First-principles data

Q: What does rVV10 give for a two-dimensional structure of copper(II) sulfate (space group P21/m) (layer count 1) (remark: not the ground state)?
A: The ionization potential (IP) is 7.4 eV.

Task: estimate the r²SCAN result for a (010)-oriented In2GaAlSe6 surface (space group C2/c) (8.2 Å thick film).
Answer: ionization potential (IP) 5.9 eV

Q: What does AM05 give for the (100) surface of LiAuS2 (space group C2/m) (13.4 Å film)?
A: The ionization potential (IP) is 5.7 eV.

Q: What does LDA give for the (100) surface of alpha-V2O5 (space group Pmmn) (5.3 Å film)?
A: The ionization potential (IP) is 8.6 eV.

Q: What does r²SCAN give for a (001)-oriented V4AlSe8 surface (space group F-43m) (15.1 Å thick film)?
A: The ionization potential (IP) is 5.4 eV.

Task: estimate the LDA result for a two-dimensional structure of Ge4SSe3 (space group Cmc21) (layer count 1).
Answer: ionization potential (IP) 4.8 eV

Task: estimate the SG4 result for a (100)-oriented FrLiZnPo2 surface (space group I-4m2) (6.8 Å thick film).
Answer: ionization potential (IP) 3.8 eV

Q: What does PBEsol give for a film, in (010) orientation, of scandium aluminate (~8 Å thick, indexed on the ordered crystal's axes, outermost Sc replaced by In)?
A: The ionization potential (IP) is 5.7 eV.

Q: What does LDA give for a (110)-oriented Ta2Se3 surface (space group P21/m) (8.9 Å thick film)?
A: The ionization potential (IP) is 3.9 eV.

Task: estimate the r²SCAN+rVV10 result for a two-dimensional structure of In4Se3S (space group Pm) (layer count 1) (remark: doubtful).
Answer: ionization potential (IP) 6.3 eV

Q: What does r²SCAN give for a (010)-oriented Ga3Al2NP4 surface (space group Cm) (7.5 Å thick film)?
A: The ionization potential (IP) is 5.8 eV.

Q: What does PBEsol+D3(BJ) give for a (110)-oriented rubidium silanide surface (space group P21/m) (14.0 Å thick film)?
A: The ionization potential (IP) is 4.1 eV.

Q: What does HSEsol give for a sheet of InSbO3 (space group R-3) (2 layers)?
A: The ionization potential (IP) is 6.2 eV.

Q: What does SCAN give for a (010)-oriented GaAl2P3 surface (space group Cmc21) (10.0 Å thick film)?
A: The ionization potential (IP) is 5.8 eV.

Task: estimate the r²SCAN result for the (010) surface of CdGaNO (space group Pca21) (13.8 Å film).
Answer: ionization potential (IP) 5.0 eV

Q: What does LAK give for a (110) slab of anatase (titania) (6.7 Å thick film)?
A: The ionization potential (IP) is 6.9 eV.
Experiment gives TiO2 (anatase, I41/amd) an ionisation energy of 7.3 eV (valence band maximum relative to vacuum).

Task: estimate the HSE06 result for the (010) surface of Ca2CdSb2 (space group Pnma) (9.2 Å film).
Answer: ionization potential (IP) 4.3 eV

Task: estimate the HSEsol result for the (110) surface of CaGaI3 (space group C2/m) (12.9 Å film).
Answer: ionization potential (IP) 6.4 eV

Task: estimate the sX-LDA result for a two-dimensional structure of MoSTe (space group Pmmn) (2 layers thick).
Answer: ionization potential (IP) 5.5 eV

Task: estimate the HSE06 result for the (010) surface of Ga4N2PAs (space group Cm) (8.8 Å film).
Answer: ionization potential (IP) 5.2 eV

Q: What does HSE06 give for a (11-20)-oriented PbVAsO6 surface (space group P312) (7.5 Å thick film)?
A: The ionization potential (IP) is 7.7 eV.

Task: estimate the LDA result for a (001)-oriented CsZnBr3 surface (space group C2/m) (17.4 Å thick film).
Answer: ionization potential (IP) 6.0 eV

Q: What does rVV10 give for a two-dimensional structure of ZnPS3 (space group R-3) (4 layers thick)?
A: The ionization potential (IP) is 6.2 eV.

Task: estimate the HSE06 result for a (10-10)-oriented iridium trifluoride surface (space group R-3c) (7.1 Å thick film).
Answer: ionization potential (IP) 6.9 eV